{"formula": "Ru(0001) slab with H adatoms in threefold fcc sites at full monolayer coverage", "case": "C atom (in C8H23N2Si; bonded to 2 H, N and C; C-N 1.50 Å, C-C 1.51 Å; one of 2 alike) of reacted SiH2(NEt2)2 (turned into C8H23N2Si (with H from the slab, on Ru)), 0.63 nm⁻² coverage", "xc": "RPBE ΔSCF on r²SCAN+rVV10 geometries", "remark": "not checked against measurements; other products may be lower", "core-level C 1s binding-energy shift (relative to C bonded to 2 H, N and C in gaseous SiH2(NEt2)2, after adding the adsorbate-free surface's work function) [eV]": 0.36}
{"formula": "amorphous HfO2 with 6.7 OH per nm²", "case": "C atom (in CHF2; bonded to H and 2 F, and to O of the surface) of reacted CF2 (turned into CHF2 (with H from the slab, on Hf and O)), coverage 0.84 per nm²", "xc": "HSE06 ΔSCF on r²SCAN+rVV10 geometries", "remark": "not checked against measurements; one small patch, and a learned potential made the glass; other products may be lower", "core-level C 1s binding-energy shift (relative to C bonded to 2 F in gaseous CF2) [eV]": -3.25}